Computed values

Calculations on an interstitial O2 molecule in amorphous In-Zn oxide (In:Zn = 1:2) (mean over sites beside voids) with HISS (remark: a learned potential made the glass; not checked against measurements, and a related check on crystals missed) yield a (0/2-) defect level below the bottom of the conduction band of 1.15 eV and a (0/-) defect level below the bottom of the conduction band of 1.48 eV.
Calculations on Fe in an interstitial position in wurtzite gallium mononitride (P6<sub>3</sub>mc) (charge state +3, 5 unpaired electrons, free-carrier scattering neglected, directionally averaged) with r2SCAN + T-matrix and Boltzmann transport (remark: this method missed its lab check on dopants that give free carriers; the defect's scattering is probably a little low; leaves out scattering by the defect's spin or reorientation) yield a κ<sub>L</sub> at 300 K with 1 × 10¹⁷ defects/cm³ of 240 W/m·K, a κ<sub>L</sub> at 300 K with 1 × 10¹⁸ defects/cm³ of 233 W/m·K, a phonon contribution to the thermal conductivity at 300 K with 1 × 10¹⁹ defects per cm³ of 189 W/m·K, a lattice contribution to the thermal conductivity at 300 K with 1 × 10²⁰ defects per cm³ of 97.9 W/m·K and a κ<sub>lat</sub>(300 K) at a defect concentration of 1×10²¹ cm⁻³ of 39.4 W/m·K.
With r2SCAN molecular dynamics, we obtain for one impact of a neutral 50 eV Ar atom on β-Si<sub>3</sub>N<sub>4</sub>(0001) with 6.0 NH<sub>2</sub> and 6.0 NH per nm² after 6.0 NH<sub>2</sub> per nm² were exchanged for Cl (perpendicular incidence, path 0.08 Å from H lying 0.7 Å above the top and 0.49 Å from N lying 0.1 Å below the top, slab temperature 0 K) (remark: one trajectory, not a mean) a kinetic energy of the remaining atoms at the end of the simulation (266 fs) of 6.30 eV, a rise in the system's potential energy when the run ends at 266 fs of 18.50 eV and a time-integrated power lost through damping to the surrounding solid at the end of the 266 fs trajectory of 16.75 eV.
With r2SCAN on HSE06 geometries, we obtain for Sb on La's site in hexagonal La2O3 (P-3m1) (charge -1, spin 1/2, about Cs symmetry, nucleus: O with 3 La at 2.28 to 2.33 Å, 3.02 Å from the atom with the most spin) (remark: this charge is never the stable one) a net unpaired spin inside the atomic Voronoi polyhedron of 0.027 electrons.